Simulation summary

We ran PBE on tetragonal AuPd (space group I4/mmm, tetragonal) and found that its ΔE relative to the P4/nmm configuration is -17.30 meV atom⁻¹. We ran rev-vdW-DF2 on tetragonal ordered Sn0.5Ge0.5O (space group P4mm, tetragonal) and found that its ΔE relative to the P4/nmm configuration is 4.205 meV atom⁻¹.